DFT results

Crystal  System  Theory  Remark  Result
clean β-Ga2O3(010) surface  surface Ga atom (bonded to 3 O, and to Cl of the adsorbate; level with the adsorbate-free surface's top heavy atom; one of 2 alike) beside intact adsorbed HfCl4, adsorbed at a surface density of 0.73 × 10¹⁴ per cm²  r²SCAN ΔSCF on r²SCAN+rVV10 geometries  its lab check passed, but had no case like this; the surface is metastable, as it has a lower form; at best metastable, as a reacted form is lower; a bond of the surface opens  ΔBE(Ga 2p3/2) vs. the substrate peak 0.73 eV; Ga 2p3/2 core-level shift excluding final-state screening, relative to the same line of the substrate 0.83 eV; final-state relaxation term in BE(Ga 2p3/2) − BE(substrate Ga 2p3/2) -0.10 eV
bare (101) surface of anatase TiO2  Ga atom (bonded to 3 C, and to O of the surface) of intact adsorbed GaMe3, adsorbed at a surface density of 0.86 × 10¹⁴ per cm²  r²SCAN ΔSCF on r²SCAN+rVV10 geometries  not checked against measurements  Ga 2p3/2 core-level shift with respect to Ga bound to 3 C in gaseous Ga(CH3)3 -1.79 eV; initial-state effect on the Ga 2p3/2 CLBE shift, referenced to Ga bonded to 3 C in GaMe3 vapor -0.42 eV; final-state part of the Ga 2p3/2 CLS vs. Ga bonded to 3 C in gas-phase trimethylgallium -1.37 eV
InGaZnO4 (amorphous, 6.9 surface OH per nm²)  surface Ga atom (bonded to 4 O; 4.7 Å below the adsorbate-free surface's top heavy atom) beside the adsorbed product of the step O-Sn(OMe)3* + H2O → O-Sn(OH)(OMe)2* + MeOH (earlier: Sn(OMe)4 monomer binds at O-H and loses OMe as MeOH), adsorbed at a surface density of 0.86 × 10¹⁴ per cm²  HSE06 ΔSCF on r²SCAN+rVV10 geometries  its lab check passed, but had no case like this; one small patch, and a learned potential made the glass; the surface is metastable, as it has a lower form; the product may have lower forms  ΔBE(Ga 2p3/2) vs. the substrate peak -0.03 eV